## HfNb2VO8 (P2/m)
DFT (PBEsol) results
net spin moment: 0.22 μ_B/atom

## Pb4Se3Te (No. 12)
PET-OMat-S (machine-learned potential) results
mean atomic volume: 31.3 Å^3/atom

## (110) TiNbRu2 surface (No. 123), 8.6-Å-thick slab
AM05 results
remark: doubtful
density of states within about 0.2 eV of the Fermi energy: 0.764 states/eV per atom

## (11-20) SrAgAs surface (No. 194), 8.9-Å-thick slab
DFT (r2SCAN) results
conduction band minimum below the vacuum level: 3.14 eV

## ScAl2N3 (No. 186), neutral interstitial Sc, 48-atom host supercell
DFT (r2SCAN) results
maximum atomic displacement in the host lattice: 1.060 angstrom

## PtFeCo3Ni3 (C2/m)
PET-OMat-S (machine-learned potential) results
Voigt–Reuss–Hill shear modulus: 92.65 GPa
E_VRH: 241.2 GPa
Γ-point frequency of the computational cell's topmost phonon branch: 277.4 cm^-1
alloy formation enthalpy from the Fm-3m parent compounds PtFeNi6 and PtFeCo6: -2.493 meV per atom

## (001) KSbSe2 surface (No. 13), 6.3-Å-thick slab
DFT (PBE) results
surface energy per unit area: 0.10 J m⁻²

## Fe2Co4InAl (No. 166)
DFT (r2SCAN) results
remark: doubtful: it includes the strain energy of another functional's geometry
formation energy from the elements: -0.18 eV/atom

## litharge (PbO)
DFT-LDA results
C44: 20.21 GPa

## Mg2SnSiN4 (Pc)
DFT-LDA results
remark: doubtful: it includes the strain energy of another functional's geometry
formation energy from the elements: -1.08 eV/atom

## (010) LiSbSe2 surface (No. 11), 17.2-Å-thick slab
rev-vdW-DF2 results
conduction band minimum below the vacuum level: 4.77 eV

## SnGe3S2Se2 (No. 6), sheet, thickness 1 layer
DFT-LDA results
remark: doubtful
valence band maximum below the vacuum level: 5.12 eV